Calculated properties

## ordered W0.5Mo0.5O3 (space group Pmm2), (001) biaxial strain, ε = -2.4%
DFT-PBE results
longest W bond length in the first coordination shell: 1.889 Å
lattice strain perpendicular to the (001) planes: 4.467 %

## Hf2W (space group Cmmm)
DFT-PBEsol results
longest W bond length in the first coordination shell: 2.639 Å

## W3N8 (tungsten nitride) (space group Cmmm), (100) biaxial strain, ε = -1%
DFT-PBE results
longest W bond length in the first coordination shell: 2.252 Å
lattice strain perpendicular to the (100) planes: 0.539 %

## ordered W0.25Mo0.75Te2 (space group Imm2), uniaxial strain ∥ [010]: +2.4%
rev-vdW-DF2 results
longest W bond length in the first coordination shell: 2.738 Å
average Poisson strain: -0.151 %